Calculated properties

Compound & Space group & System & Functional & Computed band gap [eV] \\
\hline
Pt$_2$Se$_3$Te & P2/m & 2D slab, 1 layer thick & DFT (LDA) & 0.43 \\
Ba2Cd & I4/mmm & (110) surface, 14.8 Å film & DFT-PBEsol & 0.00 \\